| Crystal | Space group | Case | Method | Remark | E − E(FM start) [meV per Cr atom] |
|---|---|---|---|---|---|
| C<sub>4</sub>Cr<sub>3</sub>Nb | C2/m, no. 12 | collinear AFM, moments changing sign from one (010) plane to the next | rev-vdW-DF2 | doubtful: it includes the strain energy of another functional's geometry | 8.63 |
| CrInO<sub>3</sub> | Pna2<sub>1</sub>, no. 33 | NM calculation | PBE+U | doubtful: it includes the strain energy of another functional's geometry | 3559 |